At the r2SCAN meta-GGA level, a single SiSe sheet adopting the SnS crystal structure (initialized with a polar distortion and relaxed) (remark: not checked against measurements; the polarization's branch is taken from another method; another form is lower than the polar one) shows a 2D polarisation P$_{∥}$ parallel to the layer of 602 pC/m and an effective charge per metal atom averaged over the polar displacement of 4.1 e.

According to rev-vdW-DF2, the reaction Si$_{2}$H$_{6}$* + Br* → SiH$_{3}$SiH$_{2}$* + HBr* on Mo/Si-terminated tetragonal MoSi$_{2}$(110) (remark: this method missed its lab check; an adsorbate has partly split) has an activation barrier with respect to the separately adsorbed reactants of 1.08 eV.

According to RPBE//r2SCAN+rVV10, the etch step *OH + *OH → *O + H2O(g) (H2O forming from OH and a neighbouring OH; once the site has reacted with 2 HF) on clean m-ZrO$_{2}$(-111) (cell area 1.33 nm²) (remark: not checked against measurements; a better way to the gas may need less; the initial surface may have a lower form) has an overall energy barrier, desorption included (largest energy rise from any state to any later state) of 1.83 eV.

At the HSE06 hybrid DFT level, substitutional Y (Y$_{C}$) in cubic carbon (Fd-3m) (Q = 0, S = 1/2, point group ~Cs) shows a total carbon spin population of 0.89 electrons and a total yttrium spin population of 0.12 electrons.

According to rev-vdW-DF2, Si2H6 adsorbed on Mo(321) precovered with 10.8 F per nm² (1.11 nm² cell) (remark: an adsorbate has partly split; an adsorbed state may be short-lived; it may split as it lands) has a shortest Si–Mo bond length between adsorbate and surface of 2.45 angstrom, a shortest H–Mo bond length between adsorbate and surface of 1.81 angstrom, a longest Si-H bond length in the adsorbate of 1.75 angstrom and a length of the Si–Si bond in the adsorbed state of 2.83 angstrom.

At the transition-state theory on HSE06-D3(BJ)//r2SCAN+rVV10 level, the etch step (*O)3SiF + HF(g) + HF(g) → (*O)2SiF2 + *OH + HF(g) (HF breaking the Si-O back bond, with a second HF as the proton's relay) on α-quartz SiO2(10-10) with 7.6 vicinal silanols per nm² (1.31 nm² cell) (remark: r2SCAN+rVV10 missed its lab check on barriers; a lower path may exist; the reference surface relaxed to a lower form) shows a log10 of the rate constant in s⁻¹ for reaction from the adsorbed state at 25 °C of -27.1, a log10 of the rate constant in s⁻¹ for reaction from the adsorbed state at 250 °C of -10.5 and a log10 of the rate constant in s⁻¹ for reaction from the adsorbed state at 600 °C of -1.7.

At the optB86b-vdW on r2SCAN geometries level, Hf diffusion via vacancies in trigonal ditantalum nitride (P-31m) (substituting for Ta, as a complex with a vacant Ta site) (remark: not checked against measurements) shows an E$_{b}$(solute–vacancy), with E$_{b}$ > 0 for attraction of 0.03 eV.

At the r2SCAN+rVV10 + harmonic transition-state theory on rescaled r2SCAN geometries and vibrations level, Br diffusing interstitially in orthorhombic dinickel silicide (Pnma) (kick-out configuration with Br in place of Si at the energy minimum, transport along the fastest axis [001], 1 bar Br$_{2}$ atmosphere, hypothetical dilute solution with no compound forming) (remark: not checked against measurements; the whole cell distorts with the interstitial, so it may depend much on the cell's size; the small cell strains the interstitial, raising its energy; the small cell strains the saddle, raising its energy; the whole cell distorts at a saddle, so it may depend much on the cell's size; one saddle of the network is mostly a move of host atoms, with an assumed prefactor; an unconverged hop may be higher; a lower path may have been missed) shows a log₁₀ of the permeability Φ (atoms m⁻¹ s⁻¹) at 100 °C of -96.8, a log₁₀ of the permeability Φ (atoms m⁻¹ s⁻¹) at 400 °C of -45.9 and a log₁₀ of the permeability Φ (atoms m⁻¹ s⁻¹) at 800 °C of -22.3.

At the r2SCAN meta-GGA level, a Re-for-Ti substitution (Re$_{Ti}$) in rutile (titania) (spin magnetic moments of 2 and 3 μB in charge states +1 and 0, respectively, metastable in charge state +1) (remark: depends on the cell's size; the host also self-traps holes; from an extrapolated curve; such barriers missed their lab check, and real ones can be far lower) shows a hole capture barrier E$_{b}$ (classical, CCD, initial charge state q = 0) of 0.54 eV.

At the r2SCAN meta-GGA level, Cd_Zn at the perfect screw dislocation in cubic zinc telluride (F-43m) (b = 1/2⟨110⟩, u = ⟨110⟩, minimum-energy core found, linear defect density of one per 17.3 Å) (remark: this method missed its lab check in Si) shows a binding energy to the dislocation (positive = attractive) at a Fermi level 0.12 eV above the VBM of 0.21 eV and a binding energy to the dislocation (positive = attractive) at a Fermi level 1.45 eV above the VBM of 0.21 eV.

According to G0W0@ωB97X-D3(BJ)//ωB97X-D3(BJ), gaseous WF5 (name: tungsten pentafluoride) (remark: not checked against measurements) has an E$_{B}$ of occupied level 13 (numbered from the HOMO, degenerate levels grouped) of 36.9 eV, an E$_{B}$ of occupied level 14 (numbered from the HOMO, degenerate levels grouped) of 37.6 eV and an E$_{B}$ of occupied level 15 (numbered from the HOMO, degenerate levels grouped) of 38.5 eV.

At the HSE06 hybrid DFT level, a Si–vacancy defect pair (Si$_{In}$–V$_{P}$) in ZB indium(III) phosphide (charge +1, spin 1/2, about Cs symmetry, nucleus: P with 4 In at 2.54 to 2.59 Å, 6.62 Å from the atom with the most spin, mean of 2 alike) shows an atomic spin population (Voronoi partitioning) of 0.017 electrons, a s-projected spin magnetization within the atom's PAW sphere of 0.002 electrons and a p-projected spin magnetization within the atom's PAW sphere of 0.008 electrons.

At the LC-ωPBE level, a Si dangling bond (backed by three Si, a centre of the Pb family) near the interface of SiO$_{2}$/Si$_{0.75}$Ge$_{0.25}$(110) interface with the Si$_{0.75}$Ge$_{0.25}$ strained to Si (0.7 Å into the Si0.75Ge0.25 from interface 2, total charge 0, reaction: Si• + H2O → Si-OH + H) (remark: one path at one site in one model; the bonds that change differ from those named; the released atom ends up bonded, not free; the products have a lower arrangement; not checked against measurements) shows a reverse energy barrier of 0.61 eV.

At the HSE06 ΔSCF on r2SCAN geometries level, an O atom (neighbours Zn at 1.94 Å (which has 4 O), Zn at 1.95 Å (5 O), Ga at 1.97 Å (5 O), In at 2.50 Å (4 O); 3.4 Å from the defect) at an O vacancy holding one H (charge -1; as H on metal; the missing O was bonded to 1 In, 1 Ga and 1 Zn; nearest metals Ga at 1.5 Å, In at 1.8 Å, Zn at 2.3 Å, In at 3.4 Å and Ga at 3.6 Å) in In-Ga-Zn oxide (amorphous, 1:4:1 metal atomic ratio) (remark: not checked against measurements; a learned potential made the glass; metals trap two of the electrons, and in HSE06 such forms are almost never as stable as charge +1; without the cell's charged background, about 0.2 eV higher per unit of positive charge) shows an O 1s core-level binding energy shift relative to the O average in the defect-free film of -0.82 eV.

At the r2SCAN ΔSCF on r2SCAN+rVV10 geometries level, a surface Al atom (bonded to 4 N; 0.1 Å above the adsorbate-free surface's top heavy atom) beside reacted F2 (split into 2 × F (on Al)) on pristine AlN(10-10) (adsorbate coverage of 1.08 per nm²) (remark: its lab check passed, but had no case like this; other products may be lower) shows an Al 2p3/2 core-level shift with respect to the substrate line of 0.81 eV, an initial-state term of ΔE$_{B}$(Al 2p3/2) relative to the substrate line of 0.59 eV and an Al 2p3/2 XPS shift due to final-state effects, measured from the substrate's own peak of 0.22 eV.

According to G0W0@ωB97X-D3(BJ)//ωB97X-D3(BJ), gaseous cyclohexene (remark: not checked against measurements) has an E$_{B}$ of occupied level 13 (numbered from the HOMO, degenerate levels grouped) of 20.3 eV, an E$_{B}$ of occupied level 14 (numbered from the HOMO, degenerate levels grouped) of 23.6 eV and an E$_{B}$ of occupied level 15 (numbered from the HOMO, degenerate levels grouped) of 26.1 eV.